r2SCAN gives TaWC2 (space group P-6m2) a current spin polarisation (positive for majority spin) of -1 %, a lowest plasma frequency ω_p along any direction of 2.95 eV, a largest principal value of the plasma frequency tensor of 5.15 eV, a resistivity–mean free path product of 11.3 10⁻¹⁶ Ω m², a best-axis ρλ product of 9.1 10⁻¹⁶ Ω m² and a resistivity–mean free path product along the least favorable axis of 22.2 10⁻¹⁶ Ω m². r2SCAN gives the (121) NdCrB4 surface (space group Pbam) a specific surface energy of 2.53 J m-2. r²SCAN+rVV10 predicts that the (021) ScPtAl surface (space group Cmcm) has a work function φ of 3.52 eV. r2SCAN gives InGa3Sb4 (space group P-43m) a computed electronic band gap of 0.12 eV. In experiments on Ga0.75In0.25Sb (alloy, F-43m), the band gap is 0.5 eV (polycrystal, 300 K, electrical and optical). r2SCAN predicts that Mg2HgTe3 (space group P31) has a computed electronic band gap of 1.63 eV. r2SCAN gives hafnium lead carbide (space group P63/mmc) a magnetic moment of 0.00 Bohr magnetons per atom. Boltzmann transport at a constant relaxation time (r²SCAN's bands fitted to HSE06's, without spin-orbit coupling) predicts that bismuth telluride (space group Fddd) (temperature: 600, bands: hse06) has an undoped Seebeck coefficient at 600 K of -516 μV/K. the Bethe-Salpeter equation (on r²SCAN's bands) predicts that strontium peroxide (space group C2/c) (gap: G0W0) has a lowest singlet exciton binding energy from the Bethe–Salpeter equation of 2.177 eV, an offset above S_1 of the lowest singlet exciton that is not optically dark of 0.000 meV and a singlet–triplet exchange splitting of the lowest exciton of 1084.1 meV.